Calculations on tetragonal Pt<sub>3</sub>Al (space group P4/mbm) with DFT (PBEsol) yield a reflectance at 589 nm of 59.27 %, an index of refraction at 589 nm of 4.159, a k (589 nm) of 3.773, an index of refraction at 193 nm of 1.896 and a k (193 nm) of 1.702. Calculations on ordered W<sub>0.25</sub>Mo<sub>0.75</sub> (space group Fm-3m) with MS2 yield a reflectance at 589 nm of 55.82 %, an index of refraction at 589 nm of 4.177, a k (589 nm) of 3.320, an index of refraction at 193 nm of 1.016 and a k (193 nm) of 3.312. Calculations on Zr3VN4 (space group Pm-3m) with v2-sregTM (remark: not the ground state) yield a reflectance at 589 nm of 65.31 %, an index of refraction at 589 nm of 0.815, a k (589 nm) of 2.471, an index of refraction at 193 nm of 2.620 and a k (193 nm) of 1.758. Calculations on V<sub>4</sub>Mn<sub>7</sub>NiGa<sub>4</sub> (space group P-43m) with DFT (r2SCAN) (remark: doubtful) yield a reflectance at 589 nm of 49.45 %, an index of refraction at 589 nm of 3.291, a k (589 nm) of 2.762, an index of refraction at 193 nm of 1.481 and a k (193 nm) of 2.009. With DFT (r2SCAN), we obtain for Mn<sub>2</sub>Co<sub>2</sub>Ni<sub>5</sub> (space group C2/m) a reflectance at 589 nm of 60.41 %, an index of refraction at 589 nm of 3.035, an index of refraction at 193 nm of 0.955 and a k (193 nm) of 1.941. Calculations on VMn<sub>2</sub>Ga (space group Fm-3m) with DFT (r2SCAN) (remark: doubtful) yield a reflectance at 589 nm of 47.76 % and an index of refraction at 193 nm of 1.582. Calculations on Ba<sub>2</sub>NbSnO<sub>6</sub> (space group Fm-3m) with DFT (r2SCAN) yield a reflectance at 589 nm of 9.343 %, an index of refraction at 589 nm of 1.879, a k (589 nm) of 0.040, an index of refraction at 193 nm of 1.578 and a k (193 nm) of 0.918. Calculations on La2Pt2Mg (space group P4/mbm) with DFT (r2SCAN) yield a reflectance at 589 nm of 48.57 %, an index of refraction at 589 nm of 2.127, a k (589 nm) of 2.601, an index of refraction at 193 nm of 1.163 and a k (193 nm) of 2.104. Calculations on a neutral H interstitial in CuAlF6 (space group R-3) (32-atom cell) with DFT (r2SCAN) yield a reflectance at 589 nm of 12.84 %, an index of refraction at 589 nm of 2.039, a k (589 nm) of 0.349, an index of refraction at 193 nm of 1.124 and a k (193 nm) of 0.075. With DFT (PBEsol), we obtain for HfWSi<sub>2</sub>C<sub>4</sub> (space group P3m1) a reflectance at 589 nm of 34.67 %, an index of refraction at 589 nm of 3.060, a k (589 nm) of 1.501, an index of refraction at 193 nm of 2.581 and a k (193 nm) of 2.361. With DFT (PBEsol), we obtain for ordered In<sub>0.2</sub>Ga<sub>0.8</sub>Sb (space group Imm2) a reflectance at 589 nm of 44.36 %, an index of refraction at 193 nm of 0.676 and a k (193 nm) of 2.147. With DFT (PBEsol), we obtain for HfTi<sub>2</sub>Ru<sub>2</sub>NiGa<sub>2</sub>Al (space group Amm2) a reflectance at 589 nm of 57.29 %, an index of refraction at 589 nm of 3.561, a k (589 nm) of 3.542, an index of refraction at 193 nm of 1.332 and a k (193 nm) of 2.119. Calculations on substitutional Sb on the P site (SbP) (site 3 of 3) in Ca<sub>2</sub>AgCu<sub>3</sub>P<sub>4</sub> (space group P-4m2) (25% Sb-doped) with TASK yield a reflectance at 589 nm of 23.08 %, a k (589 nm) of 1.238, an index of refraction at 193 nm of 1.566 and a k (193 nm) of 1.880. Calculations on In substituting for Zr in Na2ZrTeO6 (space group R-3) (1 in 4) with DFT (PBEsol) (remark: doubtful: the moment doesn't fit the electron count, so bands are partly filled on this k-mesh) yield a reflectance at 589 nm of 11.47 %, an index of refraction at 589 nm of 2.024, a k (589 nm) of 0.017, an index of refraction at 193 nm of 1.638 and a k (193 nm) of 0.856. With MS0, we obtain for TiNH (space group P4/nmm) a reflectance at 589 nm of 35.68 %, an index of refraction at 589 nm of 3.937, a k (589 nm) of 0.330, an index of refraction at 193 nm of 2.111 and a k (193 nm) of 1.691. Calculations on In3Ga3PAs5 (space group R3) with DFT (PBEsol) yield a reflectance at 589 nm of 39.94 %, an index of refraction at 589 nm of 4.298, a k (589 nm) of 0.744, an index of refraction at 193 nm of 1.040 and a k (193 nm) of 2.405.